Computed values

transition-state theory on HSE06-D3(BJ)//r²SCAN+rVV10 with a ωB97M-V cluster correction predicts that the reaction O-WCl4* + H2O + H2O → O-WCl3(OH)* + HCl + H2O (co-reactant's ligand exchange; following O-H* + WCl5 → O-WCl4* + HCl; the grafted W is bonded to one O and one OH of the surface) on α-cristobalite SiO2(101) with 4.9 single silanols per nm² (1.63 nm² cell) (remark: r2SCAN+rVV10 missed its lab check on barriers; a higher saddle may lie on the way; a lower path may exist; the products lie above the transition state; the saddle may be that of another motion) has a log10(k/s⁻¹) from the adsorbed state at 100 °C of -1.9, a log10(k/s⁻¹) from the adsorbed state at 200 °C of 1.8, a log10(k/s⁻¹) from the adsorbed state at 300 °C of 4.1 and a log10(k/s⁻¹) from the adsorbed state at 400 °C of 5.8.

transition-state theory on rev-vdW-DF2//r²SCAN+rVV10 gives the etch step (*N)2(*NH)Si(OH) + HF(g) + NH3(g) → (*N)2SiF(OH)···*NH2 + NH3(g) (HF adding across the Si-N back bond (to *NH), with NH3 as the proton's relay) on β-Si$_3$N$_4$(0001) with 6.0 × 10¹⁴ OH/cm² and 6.0 × 10¹⁴ NH/cm² (cell area 1.50 nm²) (remark: r2SCAN+rVV10 missed its lab check on barriers; a higher saddle may lie on the way; a lower path may exist; a proton is already shared or passed in the adsorbed state; the products lie above the transition state; the saddle covers only a later part of the step; the surface is metastable, as it has a lower form) a log10(k/s⁻¹) for barrier crossing from the adsorbed state at 25 °C of -13.7, a log10(k/s⁻¹) for barrier crossing from the adsorbed state at 250 °C of -2.2 and a log10(k/s⁻¹) for barrier crossing from the adsorbed state at 600 °C of 3.9.

transition-state theory on RPBE//r²SCAN+rVV10 gives the reaction NH3 → NH2* + H* (dissociative adsorption) on bare Ge(100), with buckled dimers (p(2×2)) (1.28 nm² cell) (remark: r2SCAN+rVV10 missed its lab check on barriers) a log10(k/s⁻¹) from the adsorbed state at 400 °C of 3.8.

transition-state theory on ωB97M-V//r²SCAN+rVV10 gives the reaction O-WCl4* + H2O → O-WCl3(OH)* + HCl (co-reactant's ligand exchange; following O-H* + WCl5 → O-WCl4* + HCl; the grafted W is bonded to one O of the surface) on hydroxylated α-Al$_2$O$_3$(0001) with 15.3 bridging OH/nm² (1.37 nm² supercell) (remark: r2SCAN+rVV10 missed its lab check on barriers) a log10(k/s⁻¹) from the adsorbed state at 300 °C of 3.8 and a log10(k/s⁻¹) from the adsorbed state at 400 °C of 5.1.